First-principles data

| Formula | Space group | System | experimental value | Theory | Result |
|---|---|---|---|---|---|
| zircon-type VLuO4 | - | uniaxial [110] strain of +2% | unstrained VLuO4 (I41/amd): band gap 3.8 eV (single crystal) | DD-RSH-CAM+SOC | calculated bandgap energy 6.09 eV |
| SrGeCl6 | Fm-3m, cubic | - | - | HISS | calculated direct gap E_g,dir 3.780 eV; G_VRH 8.87 GPa; polycrystalline Young's modulus (Hill) 23.83 GPa; elastic stiffness c11 64.46 GPa; elastic stiffness c12 5.99 GPa; elastic stiffness c44 2.79 GPa |